Si-O bond-breaking step in wet etching of low-k SiCOH (modeled by the Si(CH3)F2-OSiH3 cluster) by aqueous HF2⁻, with 3 extra explicit water molecules and 1 M etchant, via an associative route | ωB97M-V/SMD//B3LYP-D4 (remark: this method missed its lab check; the vibrations don't confirm a saddle) | gas-phase electronic component of the free-energy barrier at 25 °C: -64.6 kJ/mol | contribution of implicit solvation to the free energy of activation at 25 °C: 50.2 kJ/mol | ZPE contribution to ΔG‡ at 25 °C: 10.7 kJ/mol | thermal correction to ΔH‡ at 25 °C (ZPE not included): 0.8 kJ/mol | activation entropy term −TΔS‡ at 25 °C: 52.0 kJ/mol
the aqueous cleavage of the Si-O bond of Si(OH)3-OSi(OH)3 (a cluster model of SiO2) by H3PO4, 2 further explicit waters, etchant at 1 mol/L, associative path | ωB97M-V/SMD//B3LYP-D4 (remark: this method missed its lab check) | gas-phase electronic component of the free-energy barrier at 25 °C: -41.3 kJ/mol | contribution of implicit solvation to the free energy of activation at 25 °C: 46.8 kJ/mol | ZPE contribution to ΔG‡ at 25 °C: 7.6 kJ/mol | thermal correction to ΔH‡ at 25 °C (ZPE not included): -0.7 kJ/mol | activation entropy term −TΔS‡ at 25 °C: 56.3 kJ/mol
B–O bond scission by HF(aq) in the B(OH)2-OSi(OH)3 cluster model of borosilicate glass, with 4 extra explicit water molecules and 1 M etchant, via an associative route | ωB97M-V/SMD//B3LYP-D4 (remark: this method missed its lab check) | gas-phase electronic component of the free-energy barrier at 25 °C: -35.3 kJ/mol | contribution of implicit solvation to the free energy of activation at 25 °C: 7.8 kJ/mol | ZPE contribution to ΔG‡ at 25 °C: 14.4 kJ/mol | thermal correction to ΔH‡ at 25 °C (ZPE not included): -5.6 kJ/mol | activation entropy term −TΔS‡ at 25 °C: 68.3 kJ/mol
aqueous cleavage of the Ge-O bond of Ge(GeH3)3-OH (a cluster model of germanium) by HF2⁻, with 3 extra explicit water molecules and 1 M etchant, via an associative route | ωB97M-V/SMD//B3LYP-D4 (remark: this method missed its lab check) | gas-phase electronic component of the free-energy barrier at 25 °C: -54.6 kJ/mol | ZPE contribution to ΔG‡ at 25 °C: 1.0 kJ/mol | thermal correction to ΔH‡ at 25 °C (ZPE not included): 3.5 kJ/mol | activation entropy term −TΔS‡ at 25 °C: 48.3 kJ/mol
attack of aqueous OH⁻ on the SiGe cluster model Si(OH)3-Si(SiH3)(GeH3)2 with cleavage of the Si–Si bond, with 3 extra explicit water molecules and 1 M etchant, via an associative route | ωB97M-V/SMD//B3LYP-D4 (remark: this method missed its lab check) | gas-phase electronic component of the free-energy barrier at 25 °C: 61.5 kJ/mol | contribution of implicit solvation to the free energy of activation at 25 °C: -6.5 kJ/mol | ZPE contribution to ΔG‡ at 25 °C: -3.1 kJ/mol | thermal correction to ΔH‡ at 25 °C (ZPE not included): -1.3 kJ/mol | activation entropy term −TΔS‡ at 25 °C: 2.4 kJ/mol
Ti–O bond scission in Ti(OH)3-OTi(OH)3, a molecular model of TiO2, via acidic hydrolysis with H3O⁺ in water, extra explicit H2O: 6, etchant: 1 mol/L, reaction type: hydrolysis | ωB97M-V/SMD//B3LYP-D4 (remark: this method missed its lab check; the metal has fewer neighbors than in many solids, so may react far more easily than its film; the metal may hold too few waters; ωB97M-V's barriers on metals are below measured ones; forms with a further bridge, which can be much lower, were left out) | gas-phase electronic component of the free-energy barrier at 25 °C: 68.6 kJ/mol | contribution of implicit solvation to the free energy of activation at 25 °C: -17.1 kJ/mol | ZPE contribution to ΔG‡ at 25 °C: 2.7 kJ/mol | thermal correction to ΔH‡ at 25 °C (ZPE not included): -1.5 kJ/mol | activation entropy term −TΔS‡ at 25 °C: -0.5 kJ/mol
OH⁻ attack on a TaO(OH)2-OTaO(OH)2 cluster representing Ta2O5 with Ta–O bond rupture in aqueous medium, 1 M etchant, no further explicit water, hydrolysis | ωB97M-V/SMD//B3LYP-D4 (remark: this method missed its lab check; rough, as its top isn't a saddle; the metal has fewer neighbors than in many solids, so may react far more easily than its film; the metal may hold too few waters; with so few waters the barrier may be far off; ωB97M-V's barriers on metals are below measured ones; forms with a further bridge, which can be much lower, were left out) | gas-phase electronic component of the free-energy barrier at 25 °C: 45.5 kJ/mol | contribution of implicit solvation to the free energy of activation at 25 °C: 16.3 kJ/mol | ZPE contribution to ΔG‡ at 25 °C: 3.2 kJ/mol | thermal correction to ΔH‡ at 25 °C (ZPE not included): -3.6 kJ/mol | activation entropy term −TΔS‡ at 25 °C: 7.1 kJ/mol
Y–O bond cleavage in YCl2(H2O)-OY(OH)2(H2O) (a cluster model of Y2O3) by H2O2 in aqueous solution with the reagent's O–O bond left intact, microsolvated by 3 extra waters, 1 mol/L etchant, metal binds the entering ligand first | ωB97M-V/SMD//B3LYP-D4 (remark: this method missed its lab check; the metal has fewer neighbors than in many solids, so may react far more easily than its film; the metal may hold too few waters; ωB97M-V's barriers on metals are below measured ones; forms with a further bridge, which can be much lower, were left out) | gas-phase electronic component of the free-energy barrier at 25 °C: 55.6 kJ/mol | contribution of implicit solvation to the free energy of activation at 25 °C: -9.8 kJ/mol | ZPE contribution to ΔG‡ at 25 °C: -5.0 kJ/mol | thermal correction to ΔH‡ at 25 °C (ZPE not included): -6.6 kJ/mol | activation entropy term −TΔS‡ at 25 °C: 15.6 kJ/mol
Si-O scission by HF2⁻(aq) in Si(OH)3-OAl(OH)2(H2O) (Al silicate cluster), with 3 extra explicit water molecules and 1 M etchant, via an associative route | ωB97M-V/SMD//B3LYP-D4 (remark: this method missed its lab check; the metal has fewer neighbors than in many solids, so may react far more easily than its film; the metal may hold too few waters; forms with a further bridge, which can be much lower, were left out) | gas-phase electronic component of the free-energy barrier at 25 °C: 64.3 kJ/mol | contribution of implicit solvation to the free energy of activation at 25 °C: 11.2 kJ/mol | ZPE contribution to ΔG‡ at 25 °C: -15.1 kJ/mol | activation entropy term −TΔS‡ at 25 °C: 4.7 kJ/mol
the aqueous oxidation of the Ge-Ge bond of GeH(GeH3)2-GeH3 (a cluster model of germanium) by H2O2 with F⁻, 3 further explicit waters, etchant at 1 mol/L, its parts already together, one-step oxidation | ωB97M-V/SMD//B3LYP-D4 (remark: this method missed its lab check; ωB97M-V's barriers for Ge and SiGe are far above those from measured etch rates) | gas-phase electronic component of the free-energy barrier at 25 °C: 47.6 kJ/mol | contribution of implicit solvation to the free energy of activation at 25 °C: 66.1 kJ/mol | ZPE contribution to ΔG‡ at 25 °C: -4.0 kJ/mol | thermal correction to ΔH‡ at 25 °C (ZPE not included): 0.6 kJ/mol | activation entropy term −TΔS‡ at 25 °C: 53.7 kJ/mol